First-principles data

According to PW6B95-D3(BJ)//ωB97X-D3(BJ), the entrance-channel complex of the gas-phase Al(CH3)2Cl + H → Al(CH3)2 + HCl abstraction (spin multiplicity 2) (remark: not checked against measurements) has an enthalpy at 298 K relative to the separated reactants of -38.2 kJ/mol.

At the PBE0-D3(BJ)//ωB97X-D3(BJ) level, an intermediate in the gas-phase exchange of ligands between SiF4 and Al(CH3)2Cl to give SiClF3 and Al(CH3)2F (S = 0, new bonds formed and old bonds not yet broken) (remark: not checked against measurements) shows an enthalpy at 298 K relative to the separated reactants of 10.4 kJ/mol.

At the PBE0-D3(BJ)//ωB97X-D3(BJ) level, the reactant complex of the gas-phase protolysis ScCp3 + HCOOH → Sc(HCOO)Cp2 + CpH (singlet state) (remark: not checked against measurements) shows an enthalpy at 298 K relative to the separated reactants of -61.7 kJ/mol.

At the ωB97M-V//ωB97X-D3(BJ) level, the product complex of the gas-phase protolysis RuCp2 + HCOOH → Ru(HCOO)Cp + CpH (singlet) (remark: not checked against measurements) shows an enthalpy at 298 K relative to the separated reactants of 93.5 kJ/mol.

At the PW6B95-D3(BJ)//ωB97X-D3(BJ) level, the reactant complex (RC) for the ligand-exchange reaction Ni(CH2CHCH2)2 + Zn(C2H5)2 → Ni(CH2CHCH2)(C2H5) + Zn(CH2CHCH2)(C2H5) in the gas phase (singlet state) (remark: not checked against measurements) shows an enthalpy at 298 K relative to the separated reactants of -16.1 kJ/mol.

At the r2SCAN-D4//ωB97X-D3(BJ) level, the reactant complex of the gas-phase ligand exchange MoO2Cl2 + SiH3N(CH3)2 → MoO2(N(CH3)2)Cl + SiH3Cl (singlet state) (remark: not checked against measurements) shows an enthalpy at 298 K relative to the separated reactants of -55.9 kJ/mol.

According to r2SCAN-D4//ωB97X-D3(BJ), the product complex of the gas-phase reaction Ti(N(CH3)2)4 + Si(NH2)4 → Ti(NHSi(NH2)3)(N(CH3)2)3 + HN(CH3)2 (singlet; second reactant: a molecular model of an amino group; surface modeled: silicon nitride) (remark: not checked against measurements) has an enthalpy at 298 K relative to the separated reactants of -40.9 kJ/mol.

According to PBE0-D3(BJ)//ωB97X-D3(BJ), the reactant-side complex (gas-phase insertion, TaF5 + SiCl2 → Ta(SiCl2F)F4) (singlet state) (remark: not checked against measurements) has an enthalpy at 298 K relative to the separated reactants of -64.9 kJ/mol.

According to r2SCAN-D4//ωB97X-D3(BJ), an intermediate in the gas-phase oxidative addition of H2 to Ru(CH2CHCH2)2 to give RuH2(CH2CHCH2)2 (S = 0, new bonds formed and old bonds not yet broken) (remark: not checked against measurements) has an enthalpy at 298 K relative to the separated reactants of -65.5 kJ/mol.

According to ωB97M-V//ωB97X-D3(BJ), the precomplex for the vapor-phase conversion of HfI4 and Si(OH)(NH2)3 into Hf(OSi(NH2)3)I3 and HI (singlet; second reactant: a molecular model of a silanol on nitride; surface modeled: silicon nitride) (remark: not checked against measurements) has an enthalpy at 298 K relative to the separated reactants of -143.1 kJ/mol.

According to r2SCAN-D4//ωB97X-D3(BJ), the reactant complex of the gas-phase oxidative addition Ru(dmbd)(CO)2 + Si2H6 → Ru(SiH3)2(dmbd)(CO)2 (singlet; dmbd: 2,3-dimethylbutadiene) (remark: not checked against measurements) has an enthalpy at 298 K relative to the separated reactants of -109.0 kJ/mol.

According to r2SCAN-D4//ωB97X-D3(BJ), the precursor complex for gas-phase conversion of MoO2Br2 and Si(OSiH3)3 into MoO2Br and SiBr(OSiH3)3 (doublet; second reactant: a molecular model of an E′ centre, which is a threefold Si with an unpaired electron; surface modeled: silica) (remark: not checked against measurements) has an enthalpy at 298 K relative to the separated reactants of -23.3 kJ/mol.